DFT results

1. tetragonal strontium diiodide (SrI₂) (No. 136): HSE06 calculated least direct gap 4.83 eV, calculated band gap with spin-orbit coupling 4.72 eV, density 3.82 g/cm³, energy above competing phases 23 meV/atom [measured: SrI2 (Pbca): density 4.41 g/cm³]
2. monoclinic In₂Cu₂Tl₃Li₂NaS₁₀ (No. 5): HSE06 calculated least direct gap 0.92 eV, calculated band gap with spin-orbit coupling 0.94 eV
3. monoclinic B₃AsO₆ (No. 9): HSE06 calculated least direct gap 6.73 eV
4. triclinic CaMg₂Mn₂C₅N₁₀ (No. 2): HSE06 calculated least direct gap 4.07 eV